Computed values

crystal & symmetry & case & theory & remark & result \\
\hline
cubic CuMg$_2$Ni & Fm$\bar{3}$m, No. 225 & - & DFT-LDA & - & density of states within about 0.2 eV of the Fermi level 0.403 states/eV per atom; mean Fermi velocity 8.148 10⁵ m/s; shear modulus (Hill average) 43.64 GPa; Young's modulus (Hill average) 112.9 GPa; elastic constant C11 116.9 GPa; elastic constant C12 78.15 GPa \\
tetragonal Mo$_2$RuV$_3$(1 1 0) surface & P4/mmm, No. 123 & 8.5 Å thick film & r²SCAN & - & density of states within about 0.2 eV of the Fermi level 0.862 states/eV per atom \\
monoclinic Au$_5$In(1 1 0) surface & P2/m, No. 10 & 11.4 Å thick film & r²SCAN+D3(BJ)+SOC & doubtful: the cells may differ in a second way, such as a distortion that only some of them made, so their differences needn't come from the stated change & density of states within about 0.2 eV of the Fermi level 0.273 states/eV per atom \\
hexagonal B$_4$CrTa(11$\bar{2}$0) surface & P6/mmm, No. 191 & 7.6 Å thick film & r²SCAN & - & density of states within about 0.2 eV of the Fermi level 0.382 states/eV per atom; spin polarisation near the Fermi level 55.47 %; largest spin moment on one atom 1.890 μB \\
hexagonal GaSn$_2$Y$_6$(10$\bar{1}$0) surface & P$\bar{6}$2m, No. 189 & 7.1 Å thick film & optB88-vdW & - & density of states within about 0.2 eV of the Fermi level 1.574 states/eV per atom \\
cubic CrV(1 1 1) surface & Fd$\bar{3}$m, No. 227 & 13.3 Å thick film & DFT-LDA & - & density of states within about 0.2 eV of the Fermi level 0.885 states/eV per atom \\
monoclinic NaO$_6$Pb$_2$Ru(0 0 1) surface & P2$_1$/c, No. 14 & 8.1 Å thick film & HSE & doubtful: the cells may differ in a second way, such as a distortion that only some of them made, so their differences needn't come from the stated change & density of states within about 0.2 eV of the Fermi level 0.078 states/eV per atom; spin polarisation near the Fermi level -54.28 %; largest spin moment on one atom 0.749 μB \\
rhombohedral CrF$_6$Sr & R$\bar{3}$m, No. 166 & - & GGA-PBEsol & - & density of states within about 0.2 eV of the Fermi level 0.862 states/eV per atom; spin polarisation near the Fermi level 100 %; largest spin moment on one atom 1.603 μB \\
tetragonal AlAu(1 0 0) surface & P4/nmm, No. 129 & 10.6 Å thick film & HSE & - & density of states within about 0.2 eV of the Fermi level 0.272 states/eV per atom \\
trigonal PdRh$_2$(0001) surface & P$\bar{3}$m1, No. 164 & 19.8 Å thick film & GGA-PBEsol & - & density of states within about 0.2 eV of the Fermi level 1.768 states/eV per atom \\
Zr2TaSi2 & P4/mbm & - & LDA (VWN) & - & density of states within about 0.2 eV of the Fermi level 0.417 states/eV per atom \\
tetragonal Fe$_5$GaV$_4$(1 1 0) surface & P4/mmm, No. 123 & 4.0 Å thick film & DFT-LDA & doubtful & density of states within about 0.2 eV of the Fermi level 1.099 states/eV per atom; spin polarisation near the Fermi level -30.78 %; largest spin moment on one atom 0.990 μB \\
trigonal ordered Zr$_{0.5}$Ti$_{1.5}$CS(11$\bar{2}$0) surface & P3m1, No. 156 & 6.5 Å thick film & DFT-LDA & - & density of states within about 0.2 eV of the Fermi level 0.583 states/eV per atom \\
tetragonal B$_2$CoIrSr(1 0 0) surface & I$\bar{4}$m2, No. 119 & 7.5 Å thick film & r²SCAN & doubtful & density of states within about 0.2 eV of the Fermi level 0.376 states/eV per atom \\
hexagonal MnP$_2$Ti$_6$(10$\bar{1}$0) surface & P$\bar{6}$2m, No. 189 & 11.7 Å thick film & r²SCAN & doubtful & density of states within about 0.2 eV of the Fermi level 0.752 states/eV per atom; spin polarisation near the Fermi level 4.24 %; largest spin moment on one atom 0.870 μB \\
CoAuSn4 & P4/mmm & (101) surface, 14.8 Å film & HSE & - & density of states within about 0.2 eV of the Fermi level 0.405 states/eV per atom \\
trigonal Al$_2$Mg$_3$Pd$_4$(10$\bar{1}$1) surface & P$\bar{3}$m1, No. 164 & 10.3 Å thick film & HSE & - & density of states within about 0.2 eV of the Fermi level 0.333 states/eV per atom \\
orthorhombic IrMgP(1 0 0) surface & Pnma, No. 62 & 12.7 Å thick film & MGGAC & doubtful & density of states within about 0.2 eV of the Fermi level 0.375 states/eV per atom \\
MgIn6Sn2 & P-3m1 & - & LDA (VWN) & doubtful & density of states within about 0.2 eV of the Fermi level 0.409 states/eV per atom \\
Co$_2$NiRu$_2$Si$_{10}$ & - & film with its surfaces parallel to the (110) planes, with a thickness of about 9 Å, orientation given in the ordered crystal's own axes & DFT-LDA & - & density of states within about 0.2 eV of the Fermi level 0.427 states/eV per atom \\
CrB-type GeY(1 1 0) surface & - & 11.8 Å thick film & r²SCAN+D3(BJ) & - & density of states within about 0.2 eV of the Fermi level 0.642 states/eV per atom \\
Au2In & I4/mcm & (101) surface, 6.8 Å film & r²SCAN+D3(BJ)-ATM & - & density of states within about 0.2 eV of the Fermi level 0.243 states/eV per atom \\
tetragonal Al$_3$CoPd$_2$ & P4/mmm, No. 123 & - & GGA-PBEsol & - & density of states within about 0.2 eV of the Fermi level 0.396 states/eV per atom; spin polarisation near the Fermi level 15.11 %; largest spin moment on one atom 0.426 μB \\
triclinic ordered Sr$_{0.7}$Ca$_{0.3}$(0 0 1) surface & P$\bar{1}$, No. 2 & 10.2 Å thick film & GGA-PBEsol & - & density of states within about 0.2 eV of the Fermi level 1.340 states/eV per atom \\
tetragonal Pt$_2$Rh(0 0 1) surface & I4$_1$/amd, No. 141 & 17.4 Å thick film & DFT-LDA & - & density of states within about 0.2 eV of the Fermi level 1.845 states/eV per atom \\
tetragonal AgCuSn(1 0 0) surface & I4/mmm, No. 139 & 8.2 Å thick film & GGA-PBEsol & doubtful: the cells may differ in a second way, such as a distortion that only some of them made, so their differences needn't come from the stated change & density of states within about 0.2 eV of the Fermi level 0.385 states/eV per atom \\
tetragonal Mo$_4$Nb$_5$(1 0 1) surface & I4/mmm, No. 139 & 12.1 Å thick film & HSE & - & density of states within about 0.2 eV of the Fermi level 0.703 states/eV per atom \\
tetragonal Ag$_2$PdY$_3$(1 1 0) surface & P4/mmm, No. 123 & 10.0 Å thick film & optB88-vdW & - & density of states within about 0.2 eV of the Fermi level 0.839 states/eV per atom \\
tetragonal PtRh$_2$(1 0 0) surface & I4/mmm, No. 139 & 9.5 Å thick film & GGA-PBEsol & doubtful & density of states within about 0.2 eV of the Fermi level 1.722 states/eV per atom \\
monoclinic ordered Cd$_{0.8}$Hg$_{0.2}$O(1 0 0) surface & C2/m, No. 12 & 9.6 Å thick film & optPBE-vdW & - & density of states within about 0.2 eV of the Fermi level 0.300 states/eV per atom \\
Cr$_3$V$_5$ & - & film with its surfaces parallel to the (110) planes, ca. 8 Å thick, outermost chromium exchanged for molybdenum & r²SCAN & doubtful & density of states within about 0.2 eV of the Fermi level 0.752 states/eV per atom \\
Ti8Ta6Al & R-3 & (10-11) surface, 11.8 Å film & r²SCAN & - & density of states within about 0.2 eV of the Fermi level 1.113 states/eV per atom \\